DFT-r2SCAN predicts that a dilute Hf impurity in ε-Cu₃Sn (Pmmn, No. 59) (remark: it replaces Sn) has a ΔH_soln (at solute saturation) of 0.75 eV and a solute misfit volume of -0.1 Å³ per solute atom. r2SCAN+rVV10 with HSE06 band edges gives Tlᵢ in thallium bismuth sulfide (R3̄m, No. 166) (in the growth that favours it most) a formation energy (EF = Eg/2) of 1.39 eV. DFT-HSE06 gives SrMn₂Sb₂(101̄1) (P3̄m1, No. 164) (Mn termination above Sb, from the bulk band edges) an electron affinity χ of 2.91 eV. r2SCAN with HSE06 band edges gives antisite iridium on the bismuth sublattice in BiGaIr₂S₆ (P2₁/m) (at the chemical potential limit most favorable to the defect) (remark: further charges may be stable) a formation energy (EF = Eg/2) of 1.61 eV.